DFT results

OH/H-terminated Si(100)-(2×1) (one of each per dimer, all OH on the same side of the dimer row), reaction Si-H* + Ru(EtCp)2 → Si-Ru(EtCp)* + EtCpH (Ru(EtCp)2 = bis(ethylcyclopentadienyl)ruthenium) at a full inhibitor layer of (dimethylamino)trimethylsilane (bound by SiMe3(NMe2) + H* → SiC3H9* + C2H7N; 3.4 per nm²), 1.18 nm² cell
functional: r2SCAN+rVV10
remark: not checked against measurements; crowded by its periodic images; from a constrained structure, not a true saddle
ETS − EIS, with the adsorbed state as initial state (IS): 7.79 eV

amorphous SiO2 with 4.1 OH per nm², reaction OH* + MeSH → SMe* + H2O (MeSH = methanethiol), 1.45 nm² cell
functional: optB88-vdW//r2SCAN+rVV10
remark: r2SCAN+rVV10 missed its lab check on barriers; one patch of a glass that a learned potential made; the adsorbed and transition states count from slightly different forms of the surface; the reference surface relaxed to a lower form; the slab has a lower form
ETS − EIS, with the adsorbed state as initial state (IS): 1.85 eV